Calculated properties

Crystal; Method; Remark; Result
a-AlO₀.₃₃N₀.₇₈ on a 1L MoSe₂ substrate; dielectric-dependent PBE0; "a learned potential made the glass; this method failed its lab check"; calculated insulator bandgap Eg 4.363 eV
P-3m1 Li₂CeN₂(0001)/R-3m B₆As(0001); r2SCAN+rVV10; -; "work of separation 0.74 J m-2; shortest interfacial contact distance 2.43 Å; dipole-induced potential shift at the interface -1.95 eV"
P42/nmc ZrO2(001) on P21/c La2SiO5(100); r2SCAN+rVV10; -; "work of separation 1.46 J m-2; shortest interfacial contact distance 2.06 Å; dipole-induced potential shift at the interface 1.72 eV"
P-4m2 InGaP₂(100) [zincblende (110)]/C2/m Ga₂O₃(100); r2SCAN+rVV10; -; "work of separation 0.57 J m-2; shortest interfacial contact distance 2.29 Å; dipole-induced potential shift at the interface -0.10 eV"
largely disordered Ca3Ru on amorphous HfO2 with 4.5 O/nm² between them; r2SCAN; a learned potential made the glass; metal work function after separation from the dielectric 2.866 eV
largely disordered Lu on amorphous Al2O3 with 7 O/nm² between them; r2SCAN with HSE06 band edges; "a learned potential made the glass; doubtful"; Schottky barrier height for holes 5.257 eV
1L-WTeSe/1L-PdS₂; r2SCAN+rVV10; -; "binding energy between the layers 16.71 meV/Å²; separation between the two sheets 3.308 Å; interface dipole (ID) -0.004 eV"
Cr(110)/PbWO₄(101) interface; r2SCAN+rVV10 with HSE06 band edges; -; Schottky barrier height for electrons 1.28 eV